Simulation summary

When the reaction N-H* + Cu(hfac)(vtms) → N-Cu(vtms)* + Hhfac (first ligand exchange; vtms = vinyltrimethylsilane) on β-Si$_3$N$_4$(0001) slab with 6.0 NH$_2$ and 6.0 NH surface sites per nm² (simulation box cross-sectional area: 1.50 nm2) is calculated with r²SCAN+rVV10, the change in the cell's outward dipole (after the step, with any gaseous product gone, from the surface before the step) is 0.11 e Å.

When the reaction O-Si(OEt)3* + O → O-Si(OEt)2(OCHMe)* + OH (hydrogen abstraction by a radical; following O-H* + Si(OEt)4 → O-Si(OEt)3* + EtOH; the grafted Si is bonded to one O of the surface) on α-cristobalite SiO$_2$(101) surface with 4.9 single silanol groups/nm² (simulation box cross-sectional area: 1.63 nm2) is calculated with r²SCAN+rVV10, the change in the cell's outward dipole (after the step, with any gaseous product gone, from the surface before the step) is -0.07 e Å.